Calculated properties

MACE-MPA-0 (machine-learned potential) run on monoclinic Sr₂MgAl₂In [Cm, #8] finished: shear modulus (Hill average) = 21.48 GPa, Young's modulus (Hill average) = 53.68 GPa, highest zone-centre vibration of the computed cell = 240.7 cm⁻¹, energy of mixing from Sr2MgIn3 and Sr2MgAl3 in the Cm structure = 9.287 meV/atom, Poisson's ratio (Hill average) = 0.249, longitudinal speed of sound in a polycrystal = 4.194 km/s
optB88-vdW run on rhombohedral GeSn₉ [R3m, #160] finished: density of states within about 0.2 eV of the Fermi level = 0.090 states/eV per atom
HSE06 run on hexagonal ZrMo₂N₃ [P6̄m2, #187], in the unit cell of ZrNb₂N₃ finished: theoretical band gap = 0.00 eV
r2SCAN+D3(BJ) run on tetragonal Rb₂VF₄ [I4/mmm, #139], +1% equibiaxial strain in (001) finished: largest spin moment on one atom = 2.409 μB, energy relative to the unstrained cell = 1.316 meV/atom, mean in-plane stress, positive in tension = 1.225 GPa
PBEsol+D3 run on tetragonal ZnSnP₂ [P4̄m2, #115], +2% (001) biaxial strain, out-of-plane dimension fixed finished: theoretical band gap = 0.39 eV; vs experiment: unstrained ZnSnP2 (chalcopyrite, I-42d): band gap 1.45 eV
r2SCAN run on cubic Ag₃AsSe₄ [P4̄3m, #215] finished: volume = 26.1 Å³ per atom
HSE06 run on rhombohedral K₂AuF [R3̄m, #166] finished: volume = 27.4 Å³ per atom
r2SCAN run on Al4LaY [F-43m] finished: formation energy = -0.54 eV per atom